α-cristobalite SiO₂(101) surface with 4.9 single silanol groups/nm², reaction Ta-O-H* + SiCl4 → Ta-O-SiCl3* + HCl (next cycle's ligand exchange; following O-H* + TaCl5 → O-TaCl4* + HCl and then O-TaCl4* + H2O → O-TaCl3(OH)* + HCl and then O-TaCl3(OH)* + H2O → O-TaCl2(OH)2* + HCl and then O-TaCl2(OH)2* + H2O → O-TaCl(OH)3* + HCl and then O-TaCl(OH)3* + H2O → O-Ta(OH)4* + HCl; the grafted Ta is bonded to one O and one OH of the surface), 1.63 nm² cell; r2SCAN+rVV10 (remark: this method missed its lab check on barriers); activation energy Ea measured from the adsorbed state 0.58 eV; barrier height measured from the separated reactants -0.03 eV; backward barrier from an intermediate 1.31 eV; largest energy rise from any state to any later state along the reaction coordinate, including product desorption 0.89 eV
Si(100)(2×1)-H, one H atop each dimer atom, etch step Cl(g) → Cl (on its neighbour Si), with the surface's Si-Si parted (the first reaction of Cl• near the Si-Si back bond of (*Si)2(*SiH)SiCl), 1.18 nm² cell; rev-vdW-DF2//r2SCAN+rVV10 (remark: r2SCAN+rVV10 missed its lab check on barriers; a barrierless path may exist; another bond may react more easily; its electronic state is in doubt; semilocal DFT tends to lower or remove radicals' barriers; the etchant has already bound at the start; the path was followed in a higher electronic state; the saddle may be that of another motion); energy barrier from the start of the reaction path 0.06 eV